SCAN gives W4Se5STe2 (Cm, #8) (remark: doubtful: it includes the strain energy of another functional's geometry) an energy relative to the composition-weighted average of W2S3Te and W2Se3Te in their Imm2 forms of 4.515 meV per atom.